Simulation summary

formula, symmetry, theory, remark, result
BaNdMn2O5, P4/mmm, r2SCAN+U, has imaginary modes; without LO-TO splitting, highest phonon wavenumber at q = 0 (without LO–TO splitting) 542 cm⁻¹
fluoborite (Mg3BO3F3), -, DFT (r2SCAN), -, shortest B–O bond length 1.38 angstrom; shortest Mg–F bond length 1.95 angstrom